DFT results

When Cs2NaLiS2 [P-4m2] is calculated with GGA-PBEsol, the electron effective mass m* is 0.69 m_e.
We ran HSE on Rb2AgRhH6 [P-3m1] and found that its theoretical band gap is 3.40 eV.